Calculated properties

| Formula | Space group | System | Method | E_form [eV/atom] |
|---|---|---|---|---|
| V4AlInC2 | P-3m1 | 2 + 2 superlattice | BEEF-vdW | -0.43 |